DFT results

the gas-phase dissociative ionization e⁻ + AsH(NMe2) → AsH + NMe2⁺ + 2 e⁻ by CCSD(T)//ωB97X-D3(BJ) (remark: not checked against measurements; a ground state's spin is unsure; the ion is taken intact, though it has a lower isomer) → Eth (thermochemical, 0 K) 11.27 eV
gas-phase EI fragmentation CHF3 + e⁻ → [CF3]⁺ + H + 2e⁻ by CCSD(T)//ωB97X-D3(BJ) → Eth (thermochemical, 0 K) 13.58 eV
gas-phase reaction e + InBr2 → InBr + Br⁺ + 2e by PBE0-D3(BJ)//ωB97X-D3(BJ) (remark: not checked against measurements) → Eth (thermochemical, 0 K) 13.29 eV
gas-phase EI fragmentation MoSF3 + e⁻ → [MoF3]⁺ + S + 2e⁻ by B2GP-PLYP-D3(BJ)//ωB97X-D3(BJ) (remark: not checked against measurements) → Eth (thermochemical, 0 K) 13.52 eV
the gas-phase dissociative electron attachment e⁻ + Zn(GeH3)Cl → ZnCl⁻ + GeH3 by r2SCAN-D4//ωB97X-D3(BJ) (remark: not checked against measurements) → Eth (thermochemical, 0 K) 0.83 eV
the gas-phase ion-pair formation e⁻ + GaHI2 → GaHI⁺ + I⁻ + e⁻ by CCSD(T)//ωB97X-D3(BJ) (remark: not checked against measurements) → Eth (thermochemical, 0 K) 7.23 eV
the gas-phase ion-pair formation e⁻ + RuBr2 → RuBr⁺ + Br⁻ + e⁻ by CCSD(T)//ωB97X-D3(BJ) (remark: not checked against measurements) → Eth (thermochemical, 0 K) 8.19 eV
gas-phase dissociative electron attachment e⁻ + SiEtF → SiEt⁻ + F by PBE0-D3(BJ)//ωB97X-D3(BJ) (remark: not checked against measurements) → Eth (thermochemical, 0 K) 5.13 eV
gas-phase ion-pair formation e⁻ + RuCpH → RuH⁺ + Cp⁻ + e⁻ by r2SCAN-D4//ωB97X-D3(BJ) (remark: not checked against measurements; a ground state's spin is unsure) → Eth (thermochemical, 0 K) 10.30 eV
the gas-phase dissociative electron attachment e⁻ + InMe2(GeH3) → InMe2⁻ + GeH3 by CCSD(T)//ωB97X-D3(BJ) (remark: not checked against measurements) → Eth (thermochemical, 0 K) 1.32 eV
the gas-phase dissociative ionization e⁻ + AsCl2(OtBu) → AsCl2 + OtBu⁺ (rearranged) + 2 e⁻ by B2GP-PLYP-D3(BJ)//ωB97X-D3(BJ) (remark: not checked against measurements) → Eth (thermochemical, 0 K) 9.03 eV
electron-impact ion-pair formation from gas-phase VO2F giving VO2⁺ and F⁻ by CCSD(T)//ωB97X-D3(BJ) (remark: not checked against measurements; some of this molecule's thresholds have a large triples correction) → Eth (thermochemical, 0 K) 10.88 eV